| formula | case | method | result |
|---|---|---|---|
| the transition state of the gas-phase reaction Si(OCH3)3(CH2CH2CH3) + Si(OH)(OSiH3)3 → Si(OCH3)2(CH2CH2CH3)(OSi(OSiH3)3) + CH3OH | singlet path; second reactant: a molecular model of a lone silanol; surface modeled: silica | ωB97X-D3(BJ) | r(Si–O) for the bond being broken 1.78 Å; Mayer bond order of the scissile silicon–oxygen bond 0.85; r(H–O) for the bond being broken 1.27 Å; Mayer bond order of the scissile hydrogen–oxygen bond 0.34; length of the forming Si–O bond 1.99 Å; Si–O Mayer bond order (forming bond) 0.62 |
| the first intermediate in the aqueous cleavage of the Si-O bond of Si(OH)F2-OSi(OH)3 (a cluster model of SiO2) by HF2⁻ | 3 further explicit waters, etchant at 1 mol/L, associative path; at this point: adduct | B3LYP-D4/C-PCM | Si–O(leaving group) distance 1.652 Å |
| first transition state in the aqueous cleavage of the Si-O bond of Si(OSiH3)(OH)2-OSiH3 (a cluster model of SiO2) by H2O2 (keeping its O-O bond) | 3 further explicit waters, etchant at 1 mol/L, associative path; at this point: Si-O forms and H transfer | B3LYP-D4/C-PCM | Si–O(leaving group) distance 1.683 Å; imaginary frequency magnitude 425 1/cm; length of the forming Si–O bond 1.948 Å; angle of the bond being formed to the leaving-group bond 86 ° |
| second transition state in the aqueous cleavage of the Si-O bond of Si(C3H7)(OH)2-OSiH3 (a cluster model of a low-k film or a silane's monolayer) by OH⁻ | 3 further explicit waters, etchant at 1 mol/L, associative path; at this point: Si-O breaks | B3LYP-D4/C-PCM | Si–O(leaving group) distance 2.245 Å; imaginary frequency magnitude 170 1/cm |
| second transition state in the aqueous cleavage of the Si-O bond of Si(OH)3-OSi(OH)3 (a cluster model of SiO2) by acid hydrolysis with H3O⁺ | 4 further explicit waters, etchant at 1 mol/L, associative path; at this point: H transfer | B3LYP-D4/C-PCM | Si–O(leaving group) distance 1.849 Å; imaginary frequency magnitude 343 1/cm |
| first transition state in the aqueous cleavage of the Si-O bond of Si(NH2)3-OSiH3 (a cluster model of silicon oxynitride) by acid hydrolysis with H3O⁺ | 3 further explicit waters, etchant at 1 mol/L, associative path; at this point: Si-O forms | B3LYP-D4/C-PCM | Si–O(leaving group) distance 1.621 Å; imaginary frequency magnitude 62 1/cm; length of the forming Si–O bond 2.718 Å; angle of the bond being formed to the leaving-group bond 81 ° |
| third intermediate in the aqueous cleavage of the Si-O bond of SiF3-OSi(OH)3 (a cluster model of SiO2) by acid hydrolysis with H3O⁺ | 3 further explicit waters, etchant at 1 mol/L, associative path; at this point: adduct | B3LYP-D4/C-PCM | Si–O(leaving group) distance 1.905 Å |
| the intermediate in the aqueous cleavage of the Si-O bond of Si(OH)F2-OSiH3 (a cluster model of SiO2) by acetic acid | 3 further explicit waters, etchant at 1 mol/L, associative path; at this point: adduct | B3LYP-D4/C-PCM | Si–O(leaving group) distance 1.666 Å |
| the reactant complex of the gas-phase reaction CH3C(O)OH + SiCl(OSiH3)3 → HCl + Si(OSiH3)3(OC(O)(CH3)) | singlet; second reactant: a molecular model of a chloride; surface modeled: silica | ωB97X-D3(BJ) | Si–O distance (bond formed in the reaction) 3.15 Å; Mayer bond order of the Si–O bond formed in the reaction 0.04 |
| first transition state in the aqueous cleavage of the Si-O bond of Si(OH)3-OGe(OH)3 (a cluster model of SiGe's oxide) by OH⁻ | 3 further explicit waters, etchant at 1 mol/L, associative path; at this point: Si-O forms and H transfer | B3LYP-D4/C-PCM | Si–O(leaving group) distance 1.652 Å; imaginary frequency magnitude 350 1/cm; length of the forming Si–O bond 1.983 Å; angle of the bond being formed to the leaving-group bond 88 ° |
| second intermediate in the aqueous cleavage of the Si-O bond of SiF2-O in the ring SiF2O(SiH2O)4 (a cluster model of SiO2) by H3PO4 | 3 further explicit waters, etchant at 1 mol/L, associative path; at this point: adduct | B3LYP-D4/C-PCM | Si–O(leaving group) distance 1.909 Å |
| the fourth transition state in the aqueous cleavage of the Si-O bond of SiF3-OAs(OH)2 (a cluster model of arsenic-doped oxide) by H3PO4 | 3 further explicit waters, etchant at 1 mol/L, associative path; at this point: Si-O breaks | B3LYP-D4/C-PCM | Si–O(leaving group) distance 2.866 Å; imaginary frequency magnitude 64 1/cm |